| formula | case | functional | remark | result |
|---|---|---|---|---|
| near-interface V_As–H defect at Al2O3 on the cation-terminated In0.5Ga0.5As(001) surface | 2.0 Å into the In0.5Ga0.5As from interface 1, the upper cation-terminated (001) face of In0.5Ga0.5As against Al2O3 | TASK | one site in one model; one charge is only metastable; the passivant doesn't stay bonded at the defect; includes a wider rearrangement of the stack; the same calculation in HSE06 missed its lab check | transition level above valence band of In0.5Ga0.5As (0/-1) 2.07 eV; transition level above valence band of In0.5Ga0.5As (0/-2) 1.34 eV |
| P replacing In near the interface between pseudomorphic In0.5Ga0.5As and the InP(001) substrate | 3.8 Å into the InP from interface 1, at a site bonded to 4 P | HISS | one site in one model; one charge is only metastable; the same calculation in HSE06 missed its lab check | transition level above valence band of In0.5Ga0.5As (0/-1) 1.48 eV |